Computed values

| formula | system | method | remark | min. d(W–W), intracluster [Å] | nearest-neighbour distance to surface O [Å] | sum of the Bader charges of the cluster atoms [e] | Hirshfeld-partitioned net spin moment on the supported cluster [μ_B] | binding energy of the cluster to the surface, relative to the free cluster in the same frozen geometry (positive if bound) [eV] |
|---|---|---|---|---|---|---|---|---|
| W4 adsorbed on NH₂-terminated α-cristobalite SiO₂(101) with 4.9 groups per nm² | lowest flat-lying form | r2SCAN+rVV10 | may include a change of the surface itself; the surface is metastable, as it has a lower form; the flat form isn't level | 2.27 | 2.19 | 0.62 | 0.0 | 3.98 |